Simulation summary

1T-SiTe2 (P-3m1) by DFT-LDA -> volume 26.1 Å³ per atom
C₇H₇NO₂S₄ (P2₁/c) by PBEsol+D3(BJ) (remark: doubtful) -> mean electron effective mass 3.65 electron masses
BaMgAg2Nb2O8 (P-3) by HSE06 hybrid DFT -> theoretical smallest direct gap 4.316 eV
Na₄CdAs₂ (R3̄m), (0001) in-plane biaxial strain of +2.4% by HSE06 hybrid DFT -> strain normal to the (0001) plane -0.767 %
Ca₃ZnO₄ (Amm2) by DFT (PBEsol) (remark: doubtful: two programs disagree under PBEsol) -> formation energy -2.49 eV per atom
Sn₄Pb (P3̄m1) by r2SCAN-L -> theoretical band gap 0.00 eV
BaZrGeO5 (C2/c) by MACE-MPA-0 (machine-learned potential) -> formation energy -2.84 eV per atom
Mn2Fe5Pt (P4mm) by vdW-DF2 -> density of states within about 0.2 eV of the Fermi level 1.078 states/eV per atom, spin polarisation near the Fermi level 23.99 %, largest spin moment on one atom 3.077 μB
carbon dioxide (P4₂/mnm) by DFT-LDA -> bulk modulus 17 GPa [experiment: CO2 (I, Pa-3): bulk modulus 6.1 GPa]
Tl₂LiMnH₆ (P3̄m1) by r2SCAN+rVV10 -> largest spin moment on one atom 1.706 μB, orbital moment of the most magnetic element -0.020 μB
PbHfN2 (P4/nmm) by MS2 -> formation energy -0.68 eV per atom
MnFe₃Ni₈ (Fmmm), shear strain of +1.5% between the [001] and [010] directions by EV93 -> density of states within about 0.4 eV of the Fermi level 0.862 states/eV per atom, spin polarisation near the Fermi level -45.13 %, largest spin moment on one atom 3.132 μB